First-principles data

* Cs₄Zn₃CdAs₄ (space group I4̄2m, #121): DFT-HSE06 CsCdAs–CsZnAs mixing energy (P4/nmm endmembers as reference) 8.139 meV atom⁻¹